First-principles data

* TiAlGa₂O₆ in R3: SevenNet-l3i5 (machine-learned potential) compression modulus 207 GPa
* HfTiVN₃ in Imm2: PET-OMat-S (machine-learned potential) compression modulus 251 GPa
* InB2Al3P6 in Cm: PET-OMat-S (machine-learned potential) compression modulus 92 GPa
* Na₄BrCl₃ in Pm3̄m: MACE-MPA-0 (machine-learned potential) compression modulus 21 GPa
* PdPt₅Ge₃ in Amm2: MACE-MPA-0 (machine-learned potential) compression modulus 186 GPa
* SnSi3O8 in P2: PBEsol compression modulus 272 GPa
* Ge2PBr in Pmn21: LDA compression modulus 33 GPa
* Sb₆STe₈ in C2/m: PET-OMat-S+D3(BJ) (machine-learned potential) compression modulus 26 GPa
* Y₂ClF in R3m: PET-MAD-S 1.6 (machine-learned potential) compression modulus 53 GPa
* CdZnO₂ in P3m1: PBEsol compression modulus 117 GPa
* Ga2BAl3N6 in P31m: PET-MAD-S 1.6 (machine-learned potential) compression modulus 207 GPa
* ScInN2 in Pmmn: PET-MAD-S 1.6 (machine-learned potential) compression modulus 192 GPa
* CdHg₄Te₅ in R3m: Stillinger-Weber (force field) compression modulus 42 GPa
* FeCu₃ in P4/mmm: EAM (force field) compression modulus 133 GPa
* SrCaZnN₂ in Cmcm: PBEsol compression modulus 78 GPa
* GaAlNP in R3m: MACE-MPA-0 (machine-learned potential) compression modulus 88 GPa